Simulation summary

At the r2SCAN+rVV10 with HSE06 band edges level, ML GaSe on a TaS2 electrode (remark: this method failed a lab check: a barrier's change between two contacts, against spectra) shows a Schottky barrier Φn of 2.428 eV and a Schottky barrier Φp of 0.56 eV.
At the r2SCAN+rVV10 with HSE06 band edges level, Pnnm NiSb2(010) on I41/a SrMoO4(001) (remark: this method failed a lab check: a barrier's change between two metals on one substrate) shows a Schottky barrier Φn of 1.67 eV and a Schottky barrier Φp of 3.51 eV.
According to r2SCAN with HSE06 band edges, the ZrIr3/Ge (100) metal-semiconductor junction (remark: this method failed its lab check) has a Schottky barrier Φn of 0.49 eV and a Schottky barrier Φp of 0.16 eV.
At the r2SCAN with HSE06 band edges level, Ti3Sb on 3C-SiC(110) (remark: this method failed its lab check) shows a Schottky barrier Φn of 0.01 eV and a Schottky barrier Φp of 2.21 eV.
According to r2SCAN with HSE06 band edges, the Sb/α-Ga2O3 (0001) metal-semiconductor junction (remark: this method failed its lab check) has a Schottky barrier Φn of 1.71 eV and a Schottky barrier Φp of 2.91 eV.
At the r2SCAN with HSE06 band edges level, the TiGe2/CdS (10-10) metal-semiconductor junction (remark: this method failed a lab check: a barrier's change between two contacts on one III–V crystal; this method failed a lab check: a barrier's change between two nitrides or other such compounds on Si or Ge) shows a Schottky barrier Φn of 0.23 eV and a Schottky barrier Φp of 1.94 eV.
According to r2SCAN with HSE06 band edges, Zr3Cu4Si2 on diamond(111) (remark: this method failed its lab check) has a Schottky barrier Φn of 3.99 eV and a Schottky barrier Φp of 1.31 eV.
At the r2SCAN+rVV10 with HSE06 band edges level, ZrB2 (10-11) (P6/mmm) deposited on GaN (110) (F-43m) (remark: this method failed a lab check: a barrier's change between two metals on one substrate) shows a Schottky barrier Φn of 1.00 eV and a Schottky barrier Φp of 2.00 eV.
At the r2SCAN+rVV10 with HSE06 band edges level, Sb (0001) (R-3m) deposited on Sb2AsS2 (20-1) (C2/m) (remark: this method failed a lab check: a barrier's change between two metals on one substrate) shows a Schottky barrier Φn of 0.50 eV and a Schottky barrier Φp of 0.10 eV.
At the r2SCAN+rVV10 with HSE06 band edges level, monolayer ZrS3 on HfTe2 (remark: this method failed a lab check: a barrier's change between two contacts, against spectra) shows a Schottky barrier Φn of 0.286 eV and a Schottky barrier Φp of 1.738 eV.
According to r2SCAN with HSE06 band edges, the HfPd3/AlN (0001) metal-semiconductor junction (remark: this method failed its lab check) has a Schottky barrier Φn of 2.80 eV and a Schottky barrier Φp of 2.81 eV.
At the r2SCAN with hybrid band edges level, the a-Si0.7Zr0.3O2–Ge interface (remark: a learned potential made the glass; this method failed its lab check) shows an electron barrier from the semiconductor into the insulator of 3.695 eV and a hole barrier from the semiconductor into the insulator of 3.878 eV.